potassium hexafluoromanganate (K₂MnF₆) in P3̄m1 by r²SCAN -> energy of formation -3.01 eV/atom